HSE06 gives Ag4In3GaO8 [P-3m1] a computed min. direct gap of 2.568 eV.
CAM-B3LYP gives Mg$_5$SSe$_4$ [I4/mmm] (+0.75% (001) biaxial strain) (remark: doubtful: the k-mesh, or the interpolation on it, may be too coarse) a computed min. direct gap of 6.273 eV.